First-principles data

According to ωB97M-V without VV10//ωB97X-D3(BJ), gaseous RuCpH(CO) (name: carbonyl(cyclopentadienyl)hydridoruthenium) has a total dipole moment of 2.81 D.
According to PBE0-D3(BJ), gaseous IrHCl2 has a permanent dipole moment of 0.19 D, an energy of the highest-lying occupied molecular orbital of -7.57 eV, a calculated E_gap (HOMO-LUMO) of 2.95 eV, an E_ZPE of 24.2 kJ mol⁻¹, a standard molar entropy at 298 K of 320 J/(mol K) and a harmonic vibrational frequency of the most intense IR band of 426 1/cm.
According to PBE0-D3(BJ), gaseous NbCl4(NEtMe) has a permanent dipole moment of 5.14 D, an energy of the highest-lying occupied molecular orbital of -7.95 eV, a calculated E_gap (HOMO-LUMO) of 4.45 eV, an E_ZPE of 304.6 kJ mol⁻¹, a standard molar entropy at 298 K of 500 J/(mol K) and a harmonic vibrational frequency of the most intense IR band of 377 1/cm.
At the ωB97M-V without VV10//ωB97X-D3(BJ) level, gaseous In(MeCp)Me2 (name: dimethyl(methylcyclopentadienyl)indium) shows a total dipole moment of 1.48 D.